First-principles data

- LaMg5Sr4 (P4/mmm, tetragonal), (110) face, 8.6 Å thick layer: DFT-PBEsol surface formation energy 0.60 J/m^2
- Ti6NO (P-31c), (10-11) surface, 8.0 Å film: DFT-r2SCAN surface formation energy 2.41 J/m^2
- MgTaIrZn (F-43m), (110) surface, 17.7 Å film: DFT-PBEsol surface formation energy 1.92 J/m^2
- Ir4TiSc3 (P4/mmm, tetragonal), (110) face, 6.6 Å thick layer: DFT-r2SCAN surface formation energy 2.04 J/m^2
- AlNaSe2 (C2/m, monoclinic), (001) face, 16.9 Å thick layer: DFT-HSE06 surface formation energy 0.45 J/m^2
- Nb2TaGe2 (P4/mbm, tetragonal), (100) face, 3.4 Å thick layer: WC (remark: doubtful: it includes the strain energy of another functional's geometry) surface formation energy 2.51 J/m^2
- Mg4SeTe3 (R3m), (11-20) surface, 11.2 Å film: DFT-HSE06 surface formation energy 0.34 J/m^2
- Ag2ScY3 (P4/mmm, tetragonal), (101) face, 13.6 Å thick layer: DFT-PBEsol surface formation energy 1.26 J/m^2
- AlZn5Ag4 (P4/mmm, tetragonal), (101) face, 11.0 Å thick layer: AM05 (remark: doubtful: it includes the strain energy of another functional's geometry) surface formation energy 1.34 J/m^2
- BaCa3Ge2 (Pmc21), (010) surface, 9.0 Å film: HISS+SOC (remark: doubtful: it includes the strain energy of another functional's geometry) surface formation energy 0.64 J/m^2
- RuPdGa2 (Fm-3m), (110) surface, 4.3 Å film: BEEF-vdW (remark: doubtful: it includes the strain energy of another functional's geometry) surface formation energy 1.18 J/m^2
- Fe6MgGe4 (R-3m, rhombohedral), (0001) face, 6.5 Å thick layer: DFT-r2SCAN surface formation energy 1.53 J/m^2
- CrMnCoSi (F-43m), (110) surface, 5.9 Å film: DFT-r2SCAN surface formation energy 1.57 J/m^2
- Pd4Ag (R-3m), (10-11) surface, 4.8 Å film: DFT-PBEsol surface formation energy 1.80 J/m^2
- ordered Cd0.8Hg0.2Te (Cm, monoclinic), (010) face, 9.2 Å thick layer: vdW-DF3-opt2 (remark: doubtful: it includes the strain energy of another functional's geometry) surface formation energy 0.31 J/m^2
- HgNa2K2As2 (R-3m, rhombohedral), (0001) face, 9.4 Å thick layer: DFT-HSE06 surface formation energy 0.11 J/m^2
- InCa3N3 (Cmcm, orthorhombic), (001) face, 12.5 Å thick layer: TM (remark: doubtful: it includes the strain energy of another functional's geometry) surface formation energy 0.77 J/m^2
- Mg2Zn3SSe4 (Cm), (010) surface, 8.1 Å film: DFT-r2SCAN surface formation energy 0.48 J/m^2
- Ga2BP3 (Cm, monoclinic), (010) face, 10.9 Å thick layer: PET-OMat-S (machine-learned potential) surface formation energy 0.75 J/m^2
- NbIr (P4/mmm), (101) surface, 9.1 Å film: HISS (remark: doubtful: it includes the strain energy of another functional's geometry) surface formation energy 2.76 J/m^2
- Ge4C (R-3m, rhombohedral), (11-20) face, 5.6 Å thick layer: DFT-HSE06 (remark: doubtful: it includes the strain energy of another functional's geometry) surface formation energy 0.64 J/m^2
- TiTaC (P3m1), (11-20) surface, 6.1 Å film: PET-OMat-S (machine-learned potential) surface formation energy 2.85 J/m^2
- Ta2CN (P-6m2, hexagonal), (11-20) face, 4.5 Å thick layer: DFT-r2SCAN surface formation energy 3.11 J/m^2
- CaNi2In2 (C2/m), (001) surface, 9.7 Å film: MACE-MPA-0 (machine-learned potential) surface formation energy 0.85 J/m^2